First-principles data

Au3InSn [P2/m]
functional: PBEsol
⟨d_NN⟩ (Sn site, 11-fold coordination): 3.089 Å